Simulation summary

Calculations on Sb substituting for Co (6-fold site) in Hf4Co7Ge6 (Im-3m) (1 in 14) with LDA yield a density of states within about 0.4 eV of the Fermi level of 0.709 states/eV per atom.

With r2SCAN+rVV10, we obtain for the point defect V_Cr⁰ in Co3Cr (P4/mmm, tetragonal) (calculated in a cell of 32 atoms) (remark: doubtful) a density of states within about 0.4 eV of the Fermi level of 0.867 states/eV per atom, a spin polarisation near the Fermi level of -33.88 %, a net spin moment of the cell of 43.84 μB and a largest spin moment on one atom of 2.748 μB.

Calculations on the point defect Pd_Au in CuAuZr (P-6m2, hexagonal) (dopant: Pd, 11.1%) with r2SCAN yield a density of states within about 0.4 eV of the Fermi level of 0.626 states/eV per atom.

Calculations on a neutral Co-on-Sc antisite in ScCo2NiC (P4/mmm) (30-atom cell) with HSEsol yield a density of states within about 0.4 eV of the Fermi level of 0.163 states/eV per atom, a spin polarisation near the Fermi level of -21.44 %, a net spin moment of the cell of 24.37 μB and a largest spin moment on one atom of 2.333 μB.

With PBEsol, we obtain for the point defect Al_Fe in Co5Fe4 (I4/mmm, tetragonal) (sublattice concentration 1/12) a density of states within about 0.4 eV of the Fermi level of 0.924 states/eV per atom, a spin polarisation near the Fermi level of -58.12 %, a net spin moment of the cell of 52.78 μB and a largest spin moment on one atom of 2.597 μB.

Calculations on the point defect In_Mg⁰ in In3NiRh2Mg3 (P-62m, hexagonal) (calculated in a cell of 27 atoms) with HSE06 yield a density of states within about 0.4 eV of the Fermi level of 0.353 states/eV per atom.

With r2SCAN+rVV10, we obtain for the point defect Cd_Ag (site 3 of 3) in Ag5Zr (P4/mmm, tetragonal) (sublattice concentration 1/20) a density of states within about 0.4 eV of the Fermi level of 0.475 states/eV per atom.

With vdW-DF-cx, we obtain for the point defect Sr_Ta in β-ditantalum nitride (sublattice concentration 1/18) a density of states within about 0.4 eV of the Fermi level of 0.331 states/eV per atom.